Computed values

an isolated neutral Zn–Sr atom pair (lowest electronic state found, the interaction energy over the bare nuclei's repulsion) was studied in scalar-relativistic r2SCAN (remark: not checked against measurements), where its Coulomb screening factor for atoms 3.25 Å apart equals -5.18e-06 and its Coulomb screening factor for atoms 3.5 Å apart equals -2.13e-05.

Ag on Si's site in α-Si3N4 in P31c (on the 6c site with 4 N neighbours at a mean 1.74 Å) was studied in DD-RSH-CAM (remark: less sure for a partly filled d or f shell), where its ε(-3/-2) − E_v equals 4.05 eV and its E_c − ε(-3/-2) equals 3.20 eV.

the gas-phase reaction SbMe2(SH) → SbMe2 + SH was studied in CCSD(T)//PBE0-D3(BJ) (remark: not checked against measurements), where its bond-breaking enthalpy at 298 K equals 265.9 kJ/mol.

Within PBEsol, Al substituting for Si at the Σ11 (113)[1-10] symmetric tilt grain boundary in fluorite CoSi2 (one solute atom per 0.94 nm²) (remark: not checked against measurements; the fracture surfaces are metastable) is found to have a Rice-Wang change in work of separation per solute atom, solute left in its as-cleaved position (negative if embrittling) of 0.35 eV.

An O atom (bonded to 2 In and 2 Zn at 1.97 to 2.09 Å) in amorphous In-Ga-Zn oxide (In:Ga:Zn = 2:3:1) (defect-free, quenched sample 1) was studied in LAK on r2SCAN geometries (remark: such values missed their lab check; a learned potential made the glass), where its NQCC C_Q for ¹⁷O equals 2.44 MHz.

The reaction H2(g) + Cl* → H* + HCl(g) (exchange with a surface group; the two bonds swap partners) at a surface Si atom on Cl-covered Si(001)-2×1 (2.36 nm² cell) was studied in ωB97M-V//r2SCAN+rVV10 (remark: not checked against measurements), where its E_ads of the unreacted molecule (negative = bound) equals -0.04 eV, its reaction energy after desorption of the gaseous product, relative to the separated reactants equals 0.73 eV, its reaction energy from separated reactants to adsorbed products, before desorption equals 0.60 eV and its ΔE_des of the gaseous product equals 0.13 eV.

Within PBE0-D3(BJ) on r2SCAN+rVV10 geometries, one Ar atom in Si36O75H6 model of amorphous SiO2 with a 1:6 OH-to-Si ratio (at one cell's lowest site, centred 3.38 Å from the nearest atom of the undisturbed glass, closest contact Ar to O 3.40 Å) (remark: not checked against measurements; the glass is a bond-switching model) is found to have a gas insertion energy E_ins (w.r.t. the free gas, negative for binding) of -0.27 eV.

Within optB88-vdW//rev-vdW-DF2, MoO2Cl2* dissociation into MoOCl2* and O* on the Si-terminated (112) surface of tetragonal MoSi2 with 7.3 preadsorbed H atoms per nm² (1.24 nm² cell) (remark: the same calculation in rev-vdW-DF2 missed its lab check on clean surfaces' barriers; the surface itself rearranges; the layer rearranges into a higher form than its reference, and a lower one may exist) is found to have an E_TS − E(gas-phase reactant) of -2.29 eV.

Ge on Ta's site in TaC in Fm-3m was studied in r²SCAN (remark: not checked against measurements), where its dissolution energy of Ge with elemental bulk Ge and Ta as reference states equals 4.81 eV.

Within r2SCAN+rVV10, a substrate-free ZrO2 film 3 cation layers thick, cut parallel to the (111) plane of the monoclinic P21/c crystal (bare) (remark: not checked against measurements) is found to have a bond length averaged over cation layer 1 as counted from each of the two surfaces of 2.114 Å and a bond length averaged over cation layer 2 as counted from each of the two surfaces of 2.137 Å.

An O atom (of a hydroxyl; neighbours Ga at 1.81 Å (which has 4 O), Zn at 1.96 Å (4 O); H at 1.034 Å; 1.03 Å from the defect) at interstitial H (charge +1; as a hydroxyl; nearest metals Ga at 2.2 Å, Zn at 2.3 Å, Zn at 2.4 Å, In at 3.1 Å and Ga at 3.1 Å) in amorphous InGaZnO4 with a low mass density of 4.75 g cm⁻³ was studied in LAK on r2SCAN geometries (remark: such values missed their lab check; a learned potential made the glass; includes a lasting rearrangement of the glass), where its NQCC C_Q for ¹⁷O equals 4.95 MHz and its quadrupole asymmetry parameter η equals 0.30.

The N interstitial in 2H-tungsten(IV) selenide was studied in DD-RSH-CAM (remark: a lower state may be missing; this method missed its lab check on levels), where its zero-phonon line (ZPL) for electron capture at q = 0 equals 0.79 eV, its Franck-Condon shift d_FC for capture of an electron by a center of charge 0 equals 0.10 eV, its ⟨ħω⟩ (e⁻ capture, initial q = 0) equals 30 meV, its lower bound on the Huang–Rhys factor S for electron capture in charge state 0 equals 3.3, its classical electron capture barrier for charge state 0 equals 1.25 eV and its free-to-bound emission peak (radiative electron capture, initial q = 0) equals 0.70 eV.

Within a mean-field microkinetic model on optB88-vdW//rev-vdW-DF2 (worse than guessing on published processes), thermal (plasma-free) ALD of Mo on Mo(110), MoO2I2 + CH3OH chemistry (doses: 10 Pa for 2 s then 100 Pa for 10 s, with 5 s purges) (remark: this model missed its lab check; saturation is unsure, as dense layers rebuild the surface; no growth of Mo; that may be false, as this functional puts deposition too far uphill; not yet steady) is found to have a net GPC (Mo, 200 °C) of 0.013 atoms/nm².

Si–O bond cleavage by aqueous HF2⁻ at SiF2-O in the SiF2O(SiH2O)2 ring (a cluster model of strained SiO2) (3 further explicit waters, etchant at 1 mol/L, associative path) was studied in ωB97M-V/C-PCM//B3LYP-D4 (remark: this method missed its lab check), where its effective activation Gibbs energy at 25 °C (maximum rise above the lowest preceding minimum, reactants included) equals 29.1 kJ/mol and its decadic logarithm of the Eyring–Polanyi rate per bond in s⁻¹ at 25 °C with etchant at 1 mol dm⁻³ equals 7.7.

Within r2SCAN+rVV10, NO adsorbed on the clean C54 TiSi2(001) surface (coverage 0.64 per nm², intact) (remark: the thin slab distorts; the surface is metastable, as it has a lower form; at best metastable, as a reacted form is lower in r2SCAN+rVV10) is found to have a d_min(N_ads-Ti_surf) of 2.09 Å, a d_min(O_ads-Ti_surf) of 1.93 Å, a d_min(N_ads-Si_surf) of 1.87 Å and a largest adsorption-induced change in N-O bond length of 0.248 Å.

Within ωB97M-V//r2SCAN+rVV10, the reaction O-H* + HfCp(NMe2)3 → O-Hf(NMe2)3* + CpH (HfCp(NMe2)3 = (cyclopentadienyl)tris(dimethylamido)hafnium) on model SiOCH: methylated a-SiO2, 2.8 Si-CH3 nm⁻², 1.4 OH nm⁻² (1.45 nm² cell) (remark: r2SCAN+rVV10 missed its lab check on barriers; one patch of a glass that a learned potential made; the slab may have a lower form) is found to have an activation energy E_a referenced to the adsorbed state of 1.28 eV and an E_TS relative to the separated reactants of 0.24 eV.

Within ωB97M-V//PBE0-D3(BJ), the gas-phase reaction AsH2(CF3) → AsH + CHF3 (remark: not checked against measurements) is found to have a reaction enthalpy ΔH_r at T = 298 K of 112.4 kJ/mol, a reaction Gibbs energy, Δ_rG, at T = 298 K and p = 1 bar of 70 kJ/mol, a reaction Gibbs energy, Δ_rG, at T = 500 K and p = 1 bar of 42 kJ/mol and a reaction Gibbs energy, Δ_rG, at T = 700 K and p = 1 bar of 15 kJ/mol.

the TS of the ligand exchange TiF4(g) + SiH(CH3)3(g) → TiHF3(g) + SiF(CH3)3(g) (singlet path) was studied in ωB97X-D3(BJ), where its interatomic distance R(Si-F) of the incipient bond equals 1.93 Å and its Mayer bond order (MBO) of the Si–F bond being formed equals 0.47.

A surface O atom (bonded to 2 Hf, and to Mo of the adsorbate; 0.2 Å above the adsorbate-free surface's top heavy atom) beside intact adsorbed MoO2Cl2 on bare monoclinic HfO2(-111) (coverage 0.76 per nm²) was studied in HSE06 ΔSCF on r2SCAN+rVV10 geometries (remark: its lab check passed, but had no case like this), where its binding energy E_b of the oxygen 1s level with respect to the vacuum level of the surface without adsorbates (calibrated to one measured line) equals 535.82 eV and its O 1s core-level shift with respect to the substrate line equals 0.33 eV.

Within r2SCAN+rVV10, a free-standing (011) slab of polar orthorhombic (Pca21) Hf0.5Zr0.5O2 with 8 cation layers (polar axis c, Hf and Zr in alternate planes, with 1 × (F⁻ added on the positive face and O replaced by F on the negative face) per 37 Å² cell) (remark: not checked against measurements; the k-mesh can miss a band edge) is found to have an E_vac − E_CBM(bulk) at the positive polar face of 4.05 eV and an electron affinity from the bulk CBM at the negative polar surface of 2.01 eV.

an isolated pair of neutral Cl and Ar atoms (lowest electronic state found, positive if the Ar end is positive) was studied in scalar-relativistic r2SCAN, where its net electric dipole at a pair distance of 1 Å equals 0.24 D, its net electric dipole at a pair distance of 1.1 Å equals 0.36 D, its net electric dipole at a pair distance of 1.2 Å equals 0.34 D, its net electric dipole at a pair distance of 1.3 Å equals 0.22 D, its net electric dipole at a pair distance of 1.4 Å equals -0.49 D and its net electric dipole at a pair distance of 1.5 Å equals 0.32 D.

gaseous VOBr3 (name: tribromooxovanadium) was studied in ωB97M-V//ωB97X-D3(BJ), where its energy change on structural relaxation of the cation after vertical ionization equals -0.22 eV and its anion relaxation energy (E_relaxed − E_neutral geometry) equals -0.50 eV.

Within harmonic transition-state theory on rev-vdW-DF2, the surface reaction NH3* → NH2* + H* over Ru(0001) in the presence of 1.9 adsorbed acac groups per nm² (1.59 nm² cell, acac: acetylacetonate) (remark: this method missed its lab check on clean surfaces' barriers; the barrier may be too high, as the path starts above the reactants' lowest state) is found to have a log10(k_f/s⁻¹) at 200 °C of -2.1, a log10(k_f/s⁻¹) at 300 °C of 0.7, a log10(k_f/s⁻¹) at 400 °C of 2.8 and a log₁₀(k_−1/s⁻¹), reverse step, per site with θ = 1 for each reacting adsorbate, T = 300 °C of 1.9.

Hf0.5Zr0.5O2 (Pca2₁) ((001) film at +3% biaxial strain, one quasi-random Hf16Zr16O64 cell, uniform polarization reversal with oxygen crossing the cation planes, through Pbcm) was studied in r²SCAN (remark: not checked against measurements), where its polarization switching barrier equals 183.4 meV per formula unit and its P_s = ΔP/2 along the c axis equals 76.2 μC cm⁻².

Within r2SCAN+rVV10, germanium-doped tetragonal ZrO2 (P42/nmc) at 12.5% cation substitution, dopants stacked in consecutive adjacent cation planes normal to the polar structure's b axis (stress-free, Zr28Ge4O64 cell) is found to have a volume per cation of 32.96 Å3.

Within HSE06, atomic gold adsorbed on suspended monolayer 2H-MoS2 subjected to 4% equibiaxial tension is found to have a highest stable charge state of 1 e and a lowest stable charge state of 0.00 e.

Within ωB97M-V//ωB97X-D3(BJ), the gas-phase dissociation GeCpMe3⁻ (in loosely held pieces) → GeCpMe2⁻ (rearranged) + CH3 (remark: not checked against measurements; the ion is at best metastable) is found to have a ΔE_diss(0 K) of 1.11 eV.

Within HSE06, H added to a threefold-coordinated Si atom (bonded to three O) near the interface of SiO2 with the polar surfaces of 4H-SiC (4.6 Å into the amorphous SiO2 from interface 1, the Si face, (0001), of 4H-SiC against SiO2) (remark: one site in one model) is found to have a spin-only total magnetic moment of the supercell, charge state 0 of 0.00 μB.

Within ωB97M-V/C-PCM//B3LYP-D4 with no outer waters and a literature proton hydration energy, the aqueous half-reaction [Ru(C6H4O2)(H2O)4]⁺ + e⁻ ⇌ [Ru(C6H4O2)(H2O)4] (ligand, in any protonation state: catecholate) (remark: the same calculation in ωB97M-V/SMD missed its lab check) is found to have a standard redox potential (vs. SHE) of 0.01 V.

Within PBEsol (partly with r2SCAN force constants) + T-matrix, the Cl interstitial in cubic diamond (carbon) (charge -1) (remark: not checked against measurements; from a small supercell, whose images affect the defect strongly) is found to have a phonon frequency at the scattering resonance of 7.2 THz.

Ti-substituted wurtzite GaN (cation-site fraction 12.5%) with compensating cation vacancies (cation-site fraction 4.17%) (stress-free, one quasi-random Ga40Ti6N48 cell) was studied in LDA (remark: not checked against measurements), where its clamped static relative permittivity perpendicular to the c axis equals 10.59 and its static k value along c at fixed strain equals 11.77.

An In atom (neighbours O at 2.05, 2.09, 2.14, 2.18 and 2.32 Å; nearest metal Zn at 2.99 Å; 2.54 Å from the defect) at an O vacancy (charge +2; the missing O was bonded to 3 In and 1 Zn; nearest metals Zn at 2.1 Å, In at 2.2 Å, In at 2.5 Å, In at 2.7 Å and Zn at 3.4 Å) in amorphous In-Zn oxide (In:Zn = 1:1) was studied in r²SCAN (remark: such values missed their lab check, which had only other elements; a learned potential made the glass), where its nuclear quadrupole interaction constant C_Q(¹¹⁵In) equals -260 MHz and its quadrupole asymmetry parameter η equals 0.70.